Calculated properties

A neutral missing Ge atom in La3CoGa3Ge2 (space group #157) (cell size N_atoms = 27) was studied in DFT-PBEsol, where its DOS near E_F (about ±0.4 eV) equals 0.578 states/eV per atom, its net spin magnetic moment per cell equals 0.000 μ_B and its maximum atom-resolved spin moment equals 0.000 μ_B.

Within DFT-PBEsol, Ag2Al2STe3 (space group #5) (remark: doubtful) is found to have a static relative permittivity of 10.6.

Within r2SCAN+SOC, the (110) surface of RuRh4Al5 (space group P4/mmm) (8.4 Å film) (remark: doubtful: it includes the strain energy of another functional's geometry) is found to have a surface formation energy of 2.24 J m⁻².

A neutral In vacancy in Mg6InAl (space group P4/mmm) (32-atom cell, from the pure elements) was studied in DFT (LDA) (remark: doubtful: it includes the strain energy of another functional's geometry), where its formation enthalpy equals 1.32 eV.

Within HISS, a substitutional W impurity at the Ti site in ZrTiPd2Cu2Al2 (space group #115) (1/4 substitution) is found to have a DOS near E_F (about ±0.4 eV) of 0.215 states/eV per atom.

Within DFT-PBEsol, the (100) surface of YScAg4 (space group Cmmm) (5.1 Å film) is found to have a DOS near E_F (about ±0.2 eV) of 0.910 states/eV per atom.

Within DFT (r2SCAN), SrNiPb3 (space group #107) is found to have a volume per atom of 27.3 Å³/atom.

A neutral La-on-Sr antisite in SrLaTi2O6 (space group Pmn21) (40-atom cell) was studied in r2SCAN+SOC, where its DOS near E_F (about ±0.4 eV) equals 0.334 states/eV per atom.